Formula & Space group & Method & Result & lab value \\
\hline
rhombohedral boron monosulfide & - & HSE & computed VBM–CBM gap 2.96 eV & optical gap 3.1 eV (rhombohedral (r-BS), powder, absorption onset at 400 nm, p-type, UV-vis absorption) \\
trigonal Al$_{3}$Rh$_{2}$ & P$\bar{3}$m1, No. 164 & HSE & atomic volume 15.2 Å^3/atom & - \\